First-principles data

Calculations on Nb incorporated on the Mo sublattice in Hg2Mo2O7 (space group P2/c) (1/8 substitution) with r2SCAN (remark: doubtful: the cells may differ in a second way, such as a distortion that only some of them made, so their differences needn't come from the stated change) yield a substitution energy of -0.58 eV.